First-principles data

| compound | space group | system | functional | computed min. direct gap [eV] |
|---|---|---|---|---|
| Na2Hf2O5 | C2/m | +1.5% uniaxial strain along [100], other dimensions held | hybrid DFT (HSE06) | 5.047 |